Calculated properties

Au, (111) film, about 13 Å thick, with W for the outermost Au; LDA (remark: doubtful); density of states within about 0.2 eV of the Fermi level: 0.611 states/eV per atom
rock-salt HfC in Fm-3m; PBE+SOC; density of states within about 0.2 eV of the Fermi level: 0.134 states/eV per atom